r2SCAN gives a hydrogen–silicon defect pair (H_i–Si_Zr) in monoclinic ZrO2 (charge -1) (remark: such values missed their lab check, which had only other elements) a Zr 3d binding energy shift from the defect-free crystal in the initial-state approximation, for one atom 3.4 Å from the defect centre (lower value of 2 site types at this distance) of -0.28 eV, an initial-state chemical shift of the zirconium 3d binding energy, referenced to the perfect lattice, for the atom with the higher value of 2 distinct kinds lying 3.4 Å from the centre of the defect of 0.01 eV, an initial-state contribution to the Zr 3d XPS binding-energy shift from the pristine crystal, averaged over 2 atoms 3.5 Å from the defect centre of -0.32 eV and a Zr 3d EB(defective) − EB(pristine) in the initial-state picture for an atom 3.6 Å from the defect centre of -0.33 eV.

r2SCAN predicts that a carbon–aluminum defect pair (C_O–Al_Hf) in ZrHfO4 (#7) (polar orthorhombic phase, Hf and Zr in alternate (001) planes, charge +3, on the O site with 2 Hf at 2.04 to 2.13 Å and 1 Zr at 2.17 Å) (remark: such values missed their lab check, which had only other elements) has a Zr 3d binding energy shift from the defect-free crystal in the initial-state approximation, for one atom 3.5 Å from the defect centre (lower value of 2 site types at this distance) of 0.45 eV, an initial-state chemical shift of the zirconium 3d binding energy, referenced to the perfect lattice, for the atom with the higher value of 2 distinct kinds lying 3.5 Å from the centre of the defect of 0.59 eV, a Hf 4f EB(defective) − EB(pristine) in the initial-state picture for an atom 3.6 Å from the defect centre of 0.37 eV, an initial-state contribution to the Zr 3d XPS binding-energy shift from the pristine crystal, averaged over 2 atoms 3.7 Å from the defect centre of 0.74 eV and a Zr 3d EB(defective) − EB(pristine) in the initial-state picture for an atom 6.0 Å from the defect centre of 0.62 eV.